DFT results

compound, symmetry, system, functional, result
rhombohedral ordered Sc0.5In0.5N, "R-3m, #166", "In-site Ti, under +1.6% of biaxial strain in the (0001) plane ({111} on the underlying cubic axes), 1 in 7", PBEsol, energy of substitution -2.85 eV
AuZn, P63/mmc, "(11-20) surface, 8.1 Å film", PBEsol+D3(BJ), density of states within about 0.2 eV of the Fermi energy 0.264 states/eV per atom